Simulation summary

crystal & case & method & remark & C_Q(⁶⁷Zn) [MHz] \\
\hline
reduced-density amorphous InGaZnO$_{4}$ (ρ = 5.53 g cm⁻³) & Zn atom (bonded to 4 O at 1.89 to 1.99 Å), quenched, defect-free, sample ID 6 & LAK on r²SCAN geometries & such values missed their lab check; a learned potential made the glass & 31.5 \\